| compound | system | functional | remark | net GPC (Ru, 100 °C) [atoms/nm²] | net GPC (Ru, 200 °C) [atoms/nm²] | net GPC (Ru, 300 °C) [atoms/nm²] |
|---|---|---|---|---|---|---|
| thermal ALD of Ru on Ru(10-11) from Ru(CH2CHCHCH2)(PhEt), then N2H4 | doses: 10 Pa for 2 s then 100 Pa for 10 s, with 5 s purges, PhEt: ethylbenzene | a mean-field microkinetic model on rev-vdW-DF2 (worse than guessing on published processes) | this model missed its lab check; the precursor already loosens a ligand as it lands; the model has no sink for the precursor's carbon, so any that stays limits growth; no growth of Ru, with solid C favoured; that may be false, as this functional puts deposition too far uphill | 0.00 | 0.00 | 0.00 |